Computed values

[r2SCAN] Cu14GeSi in Amm2: mean net atomic charge of Cu from Bader analysis = 0.00 e, mean net atomic charge of Ge from Bader analysis = -0.07 e, mean net atomic charge of Si from Bader analysis = 0.05 e
[r2SCAN] Ba-Ga compound Ba6Ga5 in Immm, #71: mean net atomic charge of Ba from Bader analysis = 1.07 e, mean net atomic charge of Ga from Bader analysis = -1.28 e
[r²SCAN+rVV10] Sr-Rh-Pt compound Sr6RhPt in Amm2, #38: mean net atomic charge of Sr from Bader analysis = 0.86 e, mean net atomic charge of Rh from Bader analysis = -2.66 e, mean net atomic charge of Pt from Bader analysis = -2.50 e
[r2SCAN] Y-Ga compound YGa in Cmcm, #63: mean net atomic charge of Y from Bader analysis = 1.57 e, mean net atomic charge of Ga from Bader analysis = -1.57 e
[r2SCAN] Y4SiAs2Se in I-4m2, #119: mean net atomic charge of Y from Bader analysis = 1.78 e, mean net atomic charge of Si from Bader analysis = -1.96 e, mean net atomic charge of As from Bader analysis = -1.84 e, mean net atomic charge of Se from Bader analysis = -1.48 e
[r2SCAN] Cr-Co-Ni compound CrCoNi2 in I-4m2, #119: mean net atomic charge of Cr from Bader analysis = 0.80 e, mean net atomic charge of Co from Bader analysis = -0.12 e, mean net atomic charge of Ni from Bader analysis = -0.34 e
[r2SCAN] Mg-Mn-Ir compound Mg3MnIr2 in Fd-3m, #227: mean net atomic charge of Mg from Bader analysis = 1.51 e, mean net atomic charge of Mn from Bader analysis = 0.63 e, mean net atomic charge of Ir from Bader analysis = -2.57 e
[r2SCAN] V-W-Rh compound V2WRh5 in Pbam, #55: mean net atomic charge of V from Bader analysis = 1.20 e, mean net atomic charge of W from Bader analysis = 0.59 e, mean net atomic charge of Rh from Bader analysis = -0.60 e
[r²SCAN+rVV10] Cd2GeCl6 in P-31m: mean net atomic charge of Cd from Bader analysis = 1.21 e, mean net atomic charge of Ge from Bader analysis = 1.17 e, mean net atomic charge of Cl from Bader analysis = -0.60 e
[r2SCAN] FeCo3 in Pm-3m: mean net atomic charge of Fe from Bader analysis = 0.28 e, mean net atomic charge of Co from Bader analysis = -0.09 e
[r2SCAN] La-Ir-Al compound La2IrAl8 in P4/mmm, #123: mean net atomic charge of La from Bader analysis = 0.95 e, mean net atomic charge of Ir from Bader analysis = -4.92 e, mean net atomic charge of Al from Bader analysis = 0.38 e
[r²SCAN+rVV10] RhTeI in C2/m: mean net atomic charge of Rh from Bader analysis = -0.02 e, mean net atomic charge of Te from Bader analysis = 0.23 e, mean net atomic charge of I from Bader analysis = -0.21 e